Task: estimate the transition-state theory on ωB97M-V//r2SCAN+rVV10 result for the reaction Hf(NMe2)4 → HfC8H24N4(H)* (in which the surface's O-H bond parts, with what it took from the surface in brackets; Hf(NMe2)4 = tetrakis(dimethylamido)hafnium) at a full inhibitor layer of FC6H4NH2 (bound by FC6H4NH2 + OH* → C6H5NF* + H2O; 3.3 per nm²), less one molecule per cell, on OH-terminated amorphous HfO₂ (6.7 OH nm⁻²) (surface cell area 1.19 nm², p = 10 Pa) (remark: not checked against measurements; from a constrained structure, not a true saddle; one patch of a glass that a learned potential made; with estimated vibrations).
Answer: base-10 logarithm of the unimolecular rate constant from the adsorbed state in s⁻¹ at 250 °C 10.3

Q: What does transition-state theory on optB88-vdW//r2SCAN+rVV10 give for the reaction O-H* + Ru(C6H6)(chd) → O-Ru(C6H6)(chd·H)* (Ru(C6H6)(chd) = (benzene)(1,3-cyclohexadiene)ruthenium) on β-Si₃N₄(0001) with 6.0 OH/nm² and 6.0 NH/nm² (surface cell area 1.50 nm², p = 10 Pa) (remark: r2SCAN+rVV10 missed its lab check on sticking probabilities; a lower path may exist; the saddle may be that of another motion; the slab has a lower form)?
A: The Arrhenius parameter Ea for the rate constant from the adsorbed state at 250 °C is 0.73 eV, the base-10 logarithm of the unimolecular rate constant from the adsorbed state in s⁻¹ at 250 °C is 5.5, the log10 of the rate constant of the reverse reaction in s⁻¹ at 250 °C is 11.7 and the lg(rf / s⁻¹) per site, reverse reaction excluded, T = 250 °C is -1.3.

Q: What does transition-state theory on r2SCAN+rVV10 give for the reaction [C2H5S]* + MoCl5 → Cl* + [C2H5S]MoCl4* at a full inhibitor layer of diethyl disulfide (bound by Et2S2 → 2 C2H5S*; 2.8 per nm²) on bare TiN(100) (1.78 nm² cell, gas at 10 Pa) (remark: not checked against measurements; from a constrained structure, not a true saddle; its electronic state is in doubt; the adsorbed precursor is ionized, so this holds only at about one per cell; the product can fall back, so it assumes a further step that takes 1 s; the top may be a constrained point on the way into the layer; with estimated vibrations)?
A: The common logarithm of the net per-site reaction rate in s⁻¹ at 250 °C, competition from other reactions ignored is -2.0, the common logarithm of the net per-site reaction rate in s⁻¹ at 400 °C, competition from other reactions ignored is -4.0 and the common logarithm of the net per-site reaction rate in s⁻¹ at 550 °C, competition from other reactions ignored is -5.9.

Task: estimate the rev-vdW-DF2//r2SCAN+rVV10 result for the reaction Si(OH)(OtBu)3 → Si(OH)(OtBu)2* + OtBu* (Si(OH)(OtBu)3 = tris(tert-butoxy)(hydroxy)silane) at a full inhibitor layer of aniline (bound by aniline → C6H6N* + ½ H2; 2.7 per nm²) on clean W(110) (simulation cell cross-section 1.48 nm²) (remark: not checked against measurements; from a constrained structure, not a true saddle).
Answer: ΔETS (vs. separated reactants) 5.18 eV, activation energy from the adsorbed state 6.13 eV and shift of the transition-state energy by the inhibitor, inhibited less uninhibited surface, each at its best site 6.67 eV

Q: What does r2SCAN+rVV10 give for the reaction Si-H* + RuCp2 → Si-Ru(C5H5)* + CpH (RuCp2 = bis(cyclopentadienyl)ruthenium) on Si(100)-(2×1) surface with one NH₂ and one H per dimer and all NH₂ groups aligned on one side of the row (simulation cell cross-section 1.18 nm²) (remark: not checked against measurements)?
A: The adsorbed-product state energy with respect to the isolated reactants is 1.39 eV, the ΔE_rxn (separated reactants → separated products) is 1.80 eV, the reaction energy from the separated reactants to the separated products, with the surface annealed is 1.68 eV and the E_des of the gaseous product is 0.41 eV.

Task: estimate the transition-state theory on rev-vdW-DF2//r2SCAN+rVV10 result for the reaction O-H* + Cu(dmap)2 → O-Cu(dmap)* + Hdmap (Cu(dmap)2 = bis(1-dimethylamino-2-propoxo)copper) at a full inhibitor layer of (dimethylamino)trimethylsilane (bound by SiMe3(NMe2) + H* → SiC3H9* + C2H7N; 2.8 per nm²) on amorphous SiO2 with 4.1 OH per nm² (1.45 nm² cell, gas at 10 Pa) (remark: not checked against measurements; crowded by its periodic images; one patch of a glass that a learned potential made; the slab has a lower form; with estimated vibrations).
Answer: common logarithm of the net per-site reaction rate in s⁻¹ at 150 °C, competition from other reactions ignored -22.9, common logarithm of the net per-site reaction rate in s⁻¹ at 250 °C, competition from other reactions ignored -19.5 and common logarithm of the net per-site reaction rate in s⁻¹ at 350 °C, competition from other reactions ignored -17.2

Task: estimate the transition-state theory on ωB97M-V//r2SCAN+rVV10 result for tricarbonyl(trimethylenemethane)ruthenium adsorbed on a full inhibitor layer of (dimethylamino)trimethylsilane (bound by SiMe3(NMe2) → SiMe3(NMe2)*; 0.9 per nm²) on F-terminated amorphous Al₂O₃ (7.2 F nm⁻²) (simulation cell cross-section 1.11 nm²) (remark: not checked against measurements; one patch of a glass that a learned potential made; the slab has a lower form; with estimated vibrations).
Answer: Arrhenius activation energy of molecular desorption at 250 °C 0.83 eV, common logarithm of k_des in s⁻¹ for the molecularly adsorbed species leaving intact at 150 °C 7.6, common logarithm of k_des in s⁻¹ for the molecularly adsorbed species leaving intact at 250 °C 9.5 and common logarithm of k_des in s⁻¹ for the molecularly adsorbed species leaving intact at 350 °C 10.8

Q: What does transition-state theory on r2SCAN+rVV10 give for the reaction [C4H10Si]* + Ru(tmm)(CO)3 → [C4H10Si]Ru(tmm)(CO)2* + CO (Ru(tmm)(CO)3 = tricarbonyl(trimethylenemethane)ruthenium) at a full inhibitor layer of butylsilane (bound by SiH3(nBu) → SiC4H10* + H2; 6.3 per nm²) on clean Ru(0001) (surface cell area 1.57 nm², p = 10 Pa) (remark: not checked against measurements; from a constrained structure, not a true saddle; the final products' energy is unknown; the reference layer relaxed to a lower form; with estimated vibrations)?
A: The common logarithm of the net per-site reaction rate in s⁻¹ at 150 °C, competition from other reactions ignored is -110.6, the common logarithm of the net per-site reaction rate in s⁻¹ at 250 °C, competition from other reactions ignored is -89.7 and the common logarithm of the net per-site reaction rate in s⁻¹ at 350 °C, competition from other reactions ignored is -75.5.

Task: estimate the transition-state theory on optB88-vdW//r2SCAN+rVV10 result for MoCl5 adsorbed on a full inhibitor layer of (dimethylamino)trimethylsilane (bound by SiMe3(NMe2) → SiC5H14N* + ½ H2; 2.0 per nm²), less one molecule per cell, on clean Cu(100) (simulation cell cross-section 1.01 nm²) (remark: not checked against measurements; with estimated vibrations).
Answer: Arrhenius activation energy of molecular desorption at 400 °C 3.53 eV, common logarithm of k_des in s⁻¹ for the molecularly adsorbed species leaving intact at 250 °C -16.5, common logarithm of k_des in s⁻¹ for the molecularly adsorbed species leaving intact at 400 °C -8.9 and common logarithm of k_des in s⁻¹ for the molecularly adsorbed species leaving intact at 550 °C -4.1

Q: What does transition-state theory on r2SCAN+rVV10 give for H2 adsorbed on amorphous MoO3 with 4.1 OH per nm² (a model of molybdenum's native oxide), carrying the product of O-H* + Ru(tmm)(CO)3 → O-Ru(CO)3(tmm·H)* (1.46 nm² cell) (remark: not checked against measurements; one patch of a glass that a learned potential made)?
A: The Arrhenius activation energy of molecular desorption at 250 °C is 0.15 eV, the log10 of the frequency factor for molecular desorption in s⁻¹ at 250 °C is 12.5, the common logarithm of k_des in s⁻¹ for the molecularly adsorbed species leaving intact at 150 °C is 10.7, the common logarithm of k_des in s⁻¹ for the molecularly adsorbed species leaving intact at 250 °C is 11.0, the common logarithm of k_des in s⁻¹ for the molecularly adsorbed species leaving intact at 350 °C is 11.3 and the common logarithm of k_des in s⁻¹ for the molecularly adsorbed species leaving intact at 450 °C is 11.4.

Task: estimate the transition-state theory on optB88-vdW//r2SCAN+rVV10 result for the reaction MoO2(acac)* + H2 → MoHO2* + Hacac on O-MoO₂(acac)*-modified a-TiO₂ (4.1 OH per square nanometre), the chemisorbed product of O-H* + MoO₂(acac)2 → O-MoO₂(acac)* + Hacac (surface cell area 1.46 nm², p = 10 Pa) (remark: not checked against measurements; a higher saddle may lie on the way; one patch of a glass that a learned potential made; the precursor's own reaction is doubtful).
Answer: common logarithm of the net per-site reaction rate in s⁻¹ at 150 °C, competition from other reactions ignored -18.1, common logarithm of the net per-site reaction rate in s⁻¹ at 250 °C, competition from other reactions ignored -13.2, common logarithm of the net per-site reaction rate in s⁻¹ at 350 °C, competition from other reactions ignored -10.0 and common logarithm of the net per-site reaction rate in s⁻¹ at 450 °C, competition from other reactions ignored -7.8

Task: estimate the transition-state theory on r2SCAN+rVV10 result for bis(ethylcyclopentadienyl)ruthenium adsorbed on unpassivated (010)-oriented NiSi (Pnma axes, with b the smallest lattice constant) (simulation cell cross-section 1.13 nm²) (remark: not checked against measurements; crowded by its periodic images; the adsorbed molecule has a nearly broken bond; the slab has a lower form).
Answer: Arrhenius activation energy of molecular desorption at 250 °C 2.28 eV, log10 of the frequency factor for molecular desorption in s⁻¹ at 250 °C 18.6, common logarithm of k_des in s⁻¹ for the molecularly adsorbed species leaving intact at 150 °C -8.6, common logarithm of k_des in s⁻¹ for the molecularly adsorbed species leaving intact at 250 °C -3.4, common logarithm of k_des in s⁻¹ for the molecularly adsorbed species leaving intact at 350 °C 0.1 and common logarithm of k_des in s⁻¹ for the molecularly adsorbed species leaving intact at 450 °C 2.6

Task: estimate the transition-state theory on HSE06-D3(BJ)//r2SCAN+rVV10 result for MoCl5 adsorbed on a full inhibitor layer of 3-hexyne (bound by hexyne + H* → C6H11*; 2.7 per nm²) on W native oxide, modeled as a-WO₃ with 4.1 OH/nm² (surface cell area 1.46 nm², p = 10 Pa) (remark: not checked against measurements; one patch of a glass that a learned potential made; with estimated vibrations).
Answer: log10 of the equilibrium fractional coverage by the intact molecule at 400 °C, ignoring reactions -7.1

Q: What does transition-state theory on ωB97M-V//r2SCAN+rVV10 give for the reaction O-H* + Hf(MeCp)2Me(OMe) → O-Hf(MeCp)2(OMe)* + CH4 (Hf(MeCp)2Me(OMe) = methoxo(methyl)bis(methylcyclopentadienyl)hafnium) on NH₂/OH/NH-terminated amorphous Si₂N₂O (1.7, 3.4 and 3.4 groups/nm², respectively) (surface cell area 1.18 nm², p = 10 Pa) (remark: r2SCAN+rVV10 missed its lab check on sticking probabilities; its edge-sharing tetrahedra may be unusually reactive; one patch of a glass that a learned potential made; the slab has a lower form; with estimated vibrations)?
A: The base-10 logarithm of the unimolecular rate constant from the adsorbed state in s⁻¹ at 250 °C is 1.5.